## Si0.5Ge0.5(100) passivated with OH on the Si end and H on the Ge end of every dimer, switching sides from one dimer to the next in the row, surface Ge atom (bonded to H, Si and Ge, and to Mo of the adsorbate; 1.4 Å below the adsorbate-free surface's top heavy atom) beside reacted MoF6 (split into F5Mo (on Ge) and F (on Si)), adsorbate coverage of 0.82 per nm²
HSE06 ΔSCF on r²SCAN+rVV10 geometries results
remark: its lab check passed, but had no case like this; one random arrangement of the alloy; a 3p hole stands in for the 3d one; other products may be lower; less sure, as electrons probably drifted into a level that the hole pulls down
binding energy Eb of the germanium 3d5/2 level with respect to the vacuum level of the surface without adsorbates (calibrated to one measured line): 33.74 eV
XPS chemical shift of Ge 3d5/2 from the substrate component: 0.32 eV

## bare Ge(100), with buckled dimers (p(2×2)), surface Ge atom (bonded to 3 Ge, and to S of the adsorbate; 0.6 Å below the adsorbate-free surface's top heavy atom) beside intact adsorbed BuSH, coverage 0.78 per nm²
r²SCAN ΔSCF on r²SCAN+rVV10 geometries results
remark: its lab check passed, but had no case like this; a 3p hole stands in for the 3d one
binding energy Eb of the germanium 3d5/2 level with respect to the vacuum level of the surface without adsorbates (calibrated to one measured line): 34.12 eV
XPS chemical shift of Ge 3d5/2 from the substrate component: 0.32 eV
initial-state component of the Ge 3d5/2 binding energy shift with respect to the substrate line: 0.22 eV
final-state term of ΔEB(Ge 3d5/2) relative to the substrate peak: 0.10 eV